DFT results

LDA run on PbSnSeTe (space group R3m), -1.2% (0001) biaxial strain finished: mean atomic volume = 28.4 Å³/atom
LDA run on ordered Mg0.5Hg0.5Se0.5Te0.5 (space group Pmm2) finished: average electron effective mass = 0.05 m0
PET-MAD-S 1.6 (machine-learned potential) run on ordered In0.5Ga0.5S, 2D sheet, biaxially strained in plane by -1% finished: lowest q = 0 optical phonon frequency ν_opt (minus sign if imaginary) = 53.92 cm^-1
PBE run on ordered Zr0.8Ti0.2N (space group C2/m) finished: mean density of states in a window of roughly ±0.2 eV centred on EF = 0.384 states/eV per atom
PBEsol run on Ru7Ni (space group Im-3m) finished: mass density = 11.89 g cm⁻³, average nearest-neighbor distance = 2.590 angstrom, a-axis length = 5.982 angstrom, average of the 8 shortest interatomic distances from the Ni site = 2.590 angstrom
GLLB-SC run on ZrTi2GeO8 (space group P2) finished: average electron effective mass = 1.62 m0
PET-OMat-S (machine-learned potential) run on C54 titanium disilicide, -1% [001] uniaxial strain finished: E_strained − E_unstrained = 1.619 meV/atom, tension-positive uniaxial stress = -3.665 GPa
LDA run on Sc2In (space group P63/mmc) finished: mean density of states in a window of roughly ±0.2 eV centred on EF = 1.508 states/eV per atom
PBE run on ordered In0.5Ga0.5Se0.5Te0.5 (space group Ima2) (remark: doubtful: it includes the strain energy of another functional's geometry) finished: heat of formation = -0.37 eV/atom
r2SCAN run on Ba2Ni3F10 (space group C2/m) finished: largest on-site spin moment = 1.760 Bohr magnetons
PBEsol run on Cs5Sr2As3 (space group I4/mmm), -0.75% (100) biaxial strain finished: E_strained − E_unstrained = 0.514 meV/atom, avg. in-plane stress (+ = tension) = -0.247 GPa
PBE run on ZrSnSe4, 2D sheet, uniaxial ΔL/L0 = +1% along the in-plane direction orthogonal to a shortest lattice vector finished: vacuum work function = 5.82 eV
LDA run on Ti2VMoN2 (space group Imm2), -1% uniaxial strain along [010] finished: mean density of states in a window of roughly ±0.2 eV centred on EF = 0.753 states/eV per atom, E_strained − E_unstrained = 1.731 meV/atom, tension-positive uniaxial stress = -4.104 GPa
PBE run on FePtNi3 (space group I4mm) finished: net spin moment = 0.97 Bohr magnetons per atom
r2SCAN run on ordered GaTe0.5Se0.5, 2D sheet, +3% uniaxial strain along the shortest lattice vector finished: E_strained − E_unstrained = 5.663 meV/atom, 2D uniaxial stress σ (positive in tension) = 1.864 N/m
PBE run on NbTi2Mo3N6 (space group P3m1), at 7.5 GPa finished: a-axis length = 2.975 angstrom, lattice constant c = 15.37 angstrom, mass density = 7.897 g cm⁻³, average nearest-neighbor distance = 2.121 angstrom, shortest center-to-vertex distance in the Ti coordination polyhedron = 2.061 angstrom, first-shell Ti bond distance (max.) = 2.105 angstrom
PET-OMat-S (machine-learned potential) run on MgVPI (space group P4/mmm) finished: heat of formation = -0.05 eV/atom
PBE run on Ca2FeSbO6 (space group P21/m), pressure: 4.5 GPa (remark: not the ground state) finished: first-shell Fe bond distance (max.) = 2.109 angstrom, volume change = -3.209 %
PBE+D4+U run on ordered CuInS1.5Se0.5 (space group C2) finished: hole effective mass mh* harmonically averaged over directions = 0.236 m0
optB88-vdW run on Bi4P2Te5Se (space group P3m1), +1% biaxial strain in the (10-10) plane finished: mean atomic volume = 31.6 Å³/atom
PBE run on ordered ZnSe0.5Te0.5 (space group R3m) finished: modulus of rigidity (Hill average) = 24.24 GPa, VRH-averaged elastic modulus E = 62.35 GPa, elastic stiffness c11 = 85.51 GPa, elastic stiffness c12 = 31.76 GPa, elastic stiffness c13 = 27.36 GPa
PBEsol run on Au2Sn (space group P63/mmc) finished: mean atomic volume = 19.8 Å³/atom
SevenNet-0+D3(BJ) (machine-learned potential) run on ordered Hf0.25Zr0.5Ti0.25O2 (space group C222), C222 chemical order, 100% hetero-pairs finished: mean atomic volume = 13.8 Å³/atom
PBEsol run on CrTaC2 (space group P4/mmm) finished: mean atomic volume = 10.0 Å³/atom
PET-OMAD-S (machine-learned potential) run on ordered Sn0.5Si0.5 (space group Pmma) finished: modulus of rigidity (Hill average) = 25.03 GPa, VRH-averaged elastic modulus E = 65.69 GPa
PBEsol run on magnesium germanium nitride (space group P3m1), -2% (0001) biaxial strain (remark: doubtful) finished: hole effective mass mh* harmonically averaged over directions = 0.496 m0
LAK run on anti-Ruddlesden–Popper Ca4Bi2O, +3% [001] uniaxial strain finished: mean atomic volume = 27.9 Å³/atom
LDA run on Mg3PH3 (space group Pm-3m) finished: hole effective mass mh* harmonically averaged over directions = 0.700 m0
PBE run on YNi4B (space group P6/mmm), +1.5% [11-20] uniaxial strain finished: mean density of states in a window of roughly ±0.4 eV centred on EF = 0.575 states/eV per atom
PET-OMAD-S+D3(BJ) (machine-learned potential) run on ordered In0.75Ga0.25Te (space group Cm) (remark: without LO-TO splitting) finished: maximum zone-center phonon frequency (no LO-TO splitting) = 238 cm^-1
HSE06@PBE run on monoclinic indium germanate, -1.5% (001) biaxial strain finished: calculated VBM–CBM gap = 3.86 eV [experimental value: unstrained In2Ge2O7 (C2/m): band gap 4.43 eV]
PET-OMat-S (machine-learned potential) run on ordered Zr0.5Ti0.5O2 (space group I-4m2), +2% (001) biaxial strain finished: E_strained − E_unstrained = 8.405 meV/atom, avg. in-plane stress (+ = tension) = 5.122 GPa